{"compound": "B1 lithium fluoride", "system": "at 5 GPa", "method": "r²SCAN", "remark": "doubtful", "hole effective mass (harmonic mean over directions) [m_e]": 2.311}
{"compound": "H2NiSO5", "space_group": "C2/c", "system": "+2% uniaxial strain along [001], other dimensions held", "method": "GGA-PBE", "remark": "doubtful", "hole effective mass (harmonic mean over directions) [m_e]": 4.629}
{"compound": "α-tin selenide", "space_group": "Pnma", "system": "+0.75% shear strain between [001] and [100]", "measured": "unstrained SnSe (orthorhombic, Pnma): hole mass = 0.15 m_e (density-of-states)", "method": "DFT-LDA", "hole effective mass (harmonic mean over directions) [m_e]": 0.234}
{"compound": "trigonal CdZnS2", "space_group": "P-3m1", "method": "optB88-vdW", "remark": "doubtful", "hole effective mass (harmonic mean over directions) [m_e]": 1.111}
{"compound": "CdSnO2", "space_group": "P4/nmm", "system": "at 3 GPa", "method": "rev-vdW-DF2", "hole effective mass (harmonic mean over directions) [m_e]": 0.758}
{"compound": "trigonal GaVC2", "space_group": "P3m1", "method": "RPBE", "remark": "doubtful", "hole effective mass (harmonic mean over directions) [m_e]": 0.805}
{"compound": "Ag2TaNbO6", "space_group": "R3", "method": "DFT-LDA", "hole effective mass (harmonic mean over directions) [m_e]": 1.810}
{"compound": "tetragonal SrPbTi2O6", "space_group": "P4/mmm", "system": "+0.75% biaxial strain in the (001) plane", "method": "GGA-PBEsol", "remark": "doubtful", "hole effective mass (harmonic mean over directions) [m_e]": 1.631}